Q: What does DFT-PBEsol give for a neutral N vacancy (next to 5 Nb and 1 Ta) in orthorhombic N4Nb3Ta in Pmm2 (32-atom supercell)?
A: The DOS within ~0.4 eV of EF is 0.293 states/eV per atom.

Task: estimate the DFT (r2SCAN) result for rhombohedral CdP2Sn in R3m.
Answer: DOS within ~0.4 eV of EF 0.125 states/eV per atom